We ran MS-PBEl on the UPO4Cl (001) surface (space group Cmcm) (3.5 Å film) and found that its largest spin moment on one atom is 2.010 μB.
We ran HSE06 on a neutral F interstitial in SnTe (space group P-3m1) (36-atom cell, Te-rich) (remark: doubtful: it includes the strain energy of another functional's geometry) and found that its formation energy is -2.8 eV.
We ran r2SCAN on a neutral vacancy on the Cs sublattice (16-fold site) in ordered CsLi2As0.5Sb0.5 (space group Pmm2) (32-atom cell, from the pure elements) and found that its formation energy is 1.7 eV.
We ran PBEsol on Zn3PbS4 (space group Pm-3m) and found that its density of states within about 0.4 eV of the Fermi level is 0.157 states/eV per atom, its shear modulus (Hill average) is 41.75 GPa, its Young's modulus (Hill average) is 106.5 GPa, its Poisson's ratio (Hill average) is 0.275, its longitudinal speed of sound in a polycrystal is 4.788 km/s and its transverse speed of sound in a polycrystal is 2.668 km/s.
When the O3-NaCoO2 (11-20) surface (4.3 Å film) is calculated with PBEsol, the net magnetic moment is 0.4 μB/atom.
We ran LDA on Ti3TaN (space group Pm-3m) and found that its density of states within about 0.4 eV of the Fermi level is 0.688 states/eV per atom.
We ran r²SCAN+SOC on Sc replacing Nb in Nb2Mo2C3 (space group C2/m) (1 in 8) (remark: doubtful: it includes the strain energy of another functional's geometry) and found that its substitution energy is -1.0 eV.
When the (110) surface of TiTaWAl (space group P4mm) (4.6 Å film) is calculated with HSE06, the calculated band gap is 0.0 eV.
We ran r²SCAN+D3(BJ) on Li replacing Zn (site 2 of 2) in ordered Cd0.25Zn0.75Se (space group Pmm2) (1 in 12) (remark: doubtful) and found that its substitution energy is 0.2 eV.
We ran PBEsol on Cd substituting for Sn (site 5 of 5) in Zr4NbNi5Sn5 (space group R3m) (1 in 15) and found that its substitution energy is 1.5 eV.
We ran DD-r²SCANH on Sb replacing Bi in GdBiO4 (space group C2/c) (1 in 4) and found that its calculated gap between filled and empty levels is 2.382 eV, its net spin moment of the cell is 28 μB and its largest spin moment on one atom is 6.946 μB.
We ran optB88-vdW on the (101) surface of Ti4WGe3 (space group I4/mcm) (4.5 Å film) and found that its work function is 4.3 eV.
We ran HSE06 on a neutral Te-on-Hg antisite (next to 2 S and 2 Te) in Hg3STe2 (space group Cm) (36-atom cell) and found that its calculated widest gap near the Fermi level is 0.222 eV and its calculated gap between filled and empty levels is 0.222 eV.
When CoPd2Se4 (space group C2/m) is calculated with r2SCAN, the bulk modulus is 99 GPa.
We ran rVV10 on Ge substituting for Ta in 1T-TaS2 (space group P-3m1) (1 in 9) and found that its density of states within about 0.4 eV of the Fermi level is 0.409 states/eV per atom.
We ran PBEsol+DMFT on TiW2Mn (space group F-43m) and found that its largest lasting moment of a d shell in the paramagnet is 0.327 μB, its largest instantaneous moment of a d shell is 2.031 μB and its mass enhancement of the quasiparticles is 1.229.
When HfIr2Ga (space group Fmmm) is calculated with r²SCAN+SOC, the volume is 16 Å³/atom.
We ran HSE06 on the CsRbOsO4 (100) surface (space group I-4) (6.6 Å film) and found that its electron affinity is 1.7 eV.
We ran HLE16 on the CaLaAgTe3 (010) surface (space group P21/m) (8.7 Å film) and found that its ionization energy is 6.1 eV.
When a neutral vacancy on the O sublattice (site 4 of 4) in KH3Cu2S2O10 (space group C2/m) (36-atom cell) is calculated with HSE06, the calculated gap between filled and empty levels is 2.575 eV, the net spin moment of the cell is 4 μB and the largest spin moment on one atom is 0.808 μB.
We ran HSE06 on the Y4Ga2N (001) surface (space group I4/mmm) (7.4 Å film) and found that its work function is 2.8 eV.
When the BaSr2CaSb2O (100) surface (space group I4mm) (4.9 Å film) is calculated with r2SCAN, the mean distance to the nearest neighbour is 2.753 Å, the distance between the film's outermost nuclei is 4.753 Å and the shortest distance between two atoms is 2.218 Å.
When ZnAl2SiAs4 (space group I-42m) is calculated with PBEsol, the hole mass (harmonic mean over directions) is 0.209 m_e, the shear modulus (Hill average) is 41.29 GPa, the Young's modulus (Hill average) is 104.4 GPa, the elastic constant C11 is 111.2 GPa, the elastic constant C12 is 54.02 GPa and the elastic constant C13 is 55.39 GPa.
We ran r2SCAN on InGaTe3 (space group P21/c) and found that its lattice constant a is 7.514 Å, its lattice constant b is 8.212 Å and its lattice constant c is 13.45 Å.
We ran r²SCAN+SOC on the MgTiIrAl (110) surface (space group F-43m) (17.5 Å film) and found that its work function is 4.2 eV.
When a film, in (100) orientation, of MnAl (about 8 Å thick (on the ordered crystal's own axes), with In for the outermost Al) is calculated with PBEsol, the density of states within about 0.2 eV of the Fermi level is 0.791 states/eV per atom, the spin polarisation near the Fermi level is -25.98 % and the largest spin moment on one atom is 2.443 μB.
When Ta replacing Nb (5-fold site) in Hf2Nb2CN2 (space group Imm2) (25% Ta) is calculated with PBEsol, the density of states within about 0.4 eV of the Fermi level is 0.407 states/eV per atom.
We ran PBEsol on the Ti2TaCu6 (10-10) surface (space group P6/mmm) (12.6 Å film) and found that its work function is 4.7 eV.
When a neutral Se-on-Ag antisite (site 1 of 2) in MgAg2TeSe4 (space group Imma) (32-atom cell, from the pure elements) is calculated with LAK (remark: doubtful: it includes the strain energy of another functional's geometry), the formation energy is 1.0 eV.
When SbVS4 (space group P2/m) is calculated with r²SCAN+D3(BJ), the volume is 21 Å³/atom.
When the (010) surface of Hg2ZnSeTe2 (space group Cm) (6.6 Å film) is calculated with HSE06, the calculated smallest direct gap is 1.792 eV.
We ran DD-r²SCANH on neutral interstitial F in HgMnF6 (space group R-3) (32-atom cell) (remark: doubtful) and found that its calculated widest gap near the Fermi level is 4.985 eV.